Q: What does DFT-r2SCAN give for Cu2GaAlSe4 (I-4) (+1.8% shear strain between [110] and [001])?
A: The energy relative to the unstrained cell is 0.961 meV/atom and the shear stress is 0.788 GPa.